First-principles data

HfPd5Al (space group P4/mmm)
functional: mTASK
DOS within ~0.4 eV of E_F: 0.165 states/eV per atom

rhombohedral Sr2CaPt7Al2 (space group R-3m), substitutional Pb on the Al site (Pb_Al), 12.5% Pb substitution
functional: N12
DOS within ~0.4 eV of E_F: 0.397 states/eV per atom

cubic HfFeCo4 (space group F-43m), neutral H interstitial defect (H_i), 24-atom host supercell
functional: HSE06
remark: doubtful: the cells may be in different spin or electronic states, so their differences needn't come from the stated change
DOS within ~0.4 eV of E_F: 0.326 states/eV per atom
spin polarization ratio near the Fermi energy: -8.76 %
net μ_spin per cell: 39.56 Bohr magnetons

orthorhombic CaPd2Sb (space group Pnma)
functional: HISS
DOS within ~0.4 eV of E_F: 0.222 states/eV per atom